Within r2SCAN, CoNi<sub>3</sub>Pd<sub>2</sub> [P3m1] is found to have a lowest Γ-point phonon frequency excluding acoustic modes (imaginary reported as negative) of 53.21 cm-1. Within PBEsol, Li3SbS4 [P-43m] (+1% biaxial strain in the (001) plane) is found to have a lowest Γ-point phonon frequency excluding acoustic modes (imaginary reported as negative) of 112.9 cm-1. chalcopyrite AgAlSe<sub>2</sub> [I-42d] (under uniaxial strain of -1% in the [001] direction) was studied in r2SCAN, where its lowest Γ-point phonon frequency excluding acoustic modes (imaginary reported as negative) equals 27.07 cm-1, its orientationally averaged electronic relative permittivity ε<sub>r</sub>,∞ equals 6.100 and its long-wavelength index of refraction (isotropic average) equals 2.470. Experimentally, unstrained AgAlSe2 (chalcopyrite, I-42d) has a refractive index of 2.47. SnTiO3 [P21/m] was studied in rVV10, where its lowest Γ-point phonon frequency excluding acoustic modes (imaginary reported as negative) equals 49.30 cm-1. MgGaAl [Imma] was studied in HSE06, where its lowest Γ-point phonon frequency excluding acoustic modes (imaginary reported as negative) equals 59.21 cm-1. V<sub>3</sub>Nb<sub>3</sub>Pt<sub>2</sub> [Pmm2] was studied in MACE-MPA-0 (machine-learned potential), where its lowest Γ-point phonon frequency excluding acoustic modes (imaginary reported as negative) equals 68.64 cm-1. stannite Cu<sub>2</sub>HgGeS<sub>4</sub> ((110) in-plane biaxial strain of -0.5%) was studied in PBEsol, where its lowest Γ-point phonon frequency excluding acoustic modes (imaginary reported as negative) equals 43.01 cm-1. Within r2SCAN, Ca2CdZnSe4 [Amm2] is found to have a lowest Γ-point phonon frequency excluding acoustic modes (imaginary reported as negative) of 32.79 cm-1, an orientationally averaged electronic relative permittivity ε<sub>r</sub>,∞ of 4.907 and a long-wavelength index of refraction (isotropic average) of 2.215. SrZnAsF [P4/nmm] was studied in LDA (remark: doubtful), where its lowest Γ-point phonon frequency excluding acoustic modes (imaginary reported as negative) equals 75.33 cm-1. alpha-Ta2C [P-3m1] (+1.6% biaxial strain in the (11-20) plane, other dimensions held) was studied in MACE-MPA-0 (machine-learned potential), where its lowest Γ-point phonon frequency excluding acoustic modes (imaginary reported as negative) equals 100.9 cm-1. Within PBEsol, VMoGe<sub>4</sub> [C2/m] is found to have a lowest Γ-point phonon frequency excluding acoustic modes (imaginary reported as negative) of 139.2 cm-1, a dimensionless electron–phonon coupling λ<sub>el</sub>-ph of 0.197 and an electron mean free path at 300 K of 9.160 nm. In<sub>4</sub>GaP<sub>4</sub>Sb [Imm2] (at 6 GPa) was studied in PBEsol, where its lowest Γ-point phonon frequency excluding acoustic modes (imaginary reported as negative) equals 16.29 cm-1. Ge<sub>3</sub>C [P-3m1] (cell parameters taken from Si<sub>3</sub>C) was studied in HSE06, where its lowest Γ-point phonon frequency excluding acoustic modes (imaginary reported as negative) equals -61.39 cm-1. AlTaO<sub>4</sub> [F-43m] (cell parameters taken from AlVO<sub>4</sub>) was studied in PET-OMAD-S (machine-learned potential), where its lowest Γ-point phonon frequency excluding acoustic modes (imaginary reported as negative) equals -218.0 cm-1. Within PBEsol, CdZn<sub>2</sub>SeTe<sub>2</sub> [P2] (under uniaxial strain of -1.2% in the [010] direction) is found to have a lowest Γ-point phonon frequency excluding acoustic modes (imaginary reported as negative) of 23.34 cm-1. Within r2SCAN, PbSnSSe [R-3m] is found to have a lowest Γ-point phonon frequency excluding acoustic modes (imaginary reported as negative) of -45.68 cm-1.